First-principles data

PbSi₃ in P3m1 | PBE | lowest zone-center optical phonon frequency (negative if imaginary) 56.51 cm^-1
Al₃B₃N₈Sc₂ in Pm, at 2 GPa | HSE06 | theoretical lowest direct bandgap 3.541 eV